Computed values

ordered Mg0.5Zn0.5Se0.5S0.5 in No. 33 by r2SCAN+D3(BJ) (remark: doubtful: it includes the strain energy of another functional's geometry) => energy of mixing ΔE_mix (reference states: MgZnS2 and MgZnSe2, both in space group Pna21) 0.428 meV/atom